PBEsol on r2SCAN geometries run on Sb at an Zr site in a-Zr41Si11N48, mean over sites (remark: not checked against measurements; a learned potential made the glass; some hops differ from the host atom's; only 2 sites gave a value; sites were chosen for an easy hop of the host's atom) finished: dopant–vacancy pair binding energy, adjacent Zr vacancy, positive if attractive = -0.33 eV, Q − Q_self for the vacancy hop, with Zr as the self-diffusing atom (barrier difference less binding) = -1.62 eV